DFT results

According to DFT (PBEsol), LuGeNO2 (Imma, #74) has a directionally averaged hole effective mass (harmonic mean) of 0.684 m₀. According to PET-OMat-S (machine-learned potential), MgHgSe2 (I-42d) (-1% uniaxial strain along [001]) has a lowest zone-centre optic mode frequency (negative when imaginary) of 29.88 cm^-1. According to r2SCAN+rVV10, TaAlCo4 (F-43m, #216) (on the lattice of TaNiCo4) has a density of states within about 0.2 eV of the Fermi energy of 1.179 states/eV per atom. At the rVV10 level, AsSBr (P-1, #2) shows a lowest zone-centre optic mode frequency (negative when imaginary) of 27.42 cm^-1. According to r2SCAN+D3(BJ)+SOC, La2ScAg3 (P4/mmm, #123) has a heat of formation of -0.24 eV atom⁻¹. According to MS-B86bl, PdIn (R-3m, #166) has a density of states within about 0.4 eV of the Fermi energy of 0.339 states/eV per atom. According to TASK, KNaLi2Se2 (P4mm) has a threshold energy for strong absorption (10 per micrometer) of 5.835 eV, a reflectivity R(λ = 589 nm) of 8.543 %, a 589 nm refractive index of 1.826, an optical extinction coefficient at a wavelength of 589 nm of 0.000, a 193 nm refractive index of 2.723 and an optical extinction coefficient at a wavelength of 193 nm of 0.579. According to SCAN+rVV10, LaAgCdAs2 (P3m1, #156) has a calculated minimum direct band gap of 0.765 eV.